θ-Al2O3 (space group C2/m), Hf_Al–Mg_Al complex, charge -1, spin 1/2, on the Al site with 6 O at a mean 1.93 Å and the Al site with 6 O at a mean 1.93 Å, about C1 symmetry, nucleus: Al with 6 O at 1.80 to 1.98 Å, 3.06 Å from the atom with the most spin by HSE06 (remark: the isotropic part lacks core polarization) → smallest-magnitude principal value of the ²⁷Al hyperfine tensor 63.9 MHz, intermediate-magnitude principal component of A(²⁷Al) 64.2 MHz, ²⁷Al principal hyperfine constant Aii (largest in magnitude) 69.1 MHz
wurtzite AlN, Y_Al–Zr_Al complex, charge 0, spin 1/2, about Cs symmetry, nucleus: Al with 4 N at 1.86 to 1.90 Å, 3.21 Å from the atom with the most spin, mean of 2 alike by HSE06 (remark: the isotropic part lacks core polarization) → smallest-magnitude principal value of the ²⁷Al hyperfine tensor 14.1 MHz, intermediate-magnitude principal component of A(²⁷Al) 14.7 MHz, ²⁷Al principal hyperfine constant Aii (largest in magnitude) 18.0 MHz